Calculated properties

| Compound | Symmetry | Case | experiment | Functional | Work function [eV] |
|---|---|---|---|---|---|
| Mg2Pt | Pnma | (102) surface | - | r2SCAN | 3.5 |
| Pb | Fm-3m | (110) surface | Pb (Fm-3m): work function = 4.04 eV | r2SCAN | 3.6 |
| Nb3Se2S4 | P-6m2 | (0001) surface | - | PBE | 6.1 |
| BaAuGe3 | I4mm, No. 107 | (100) facet | - | r²SCAN+rVV10 | 3.7 |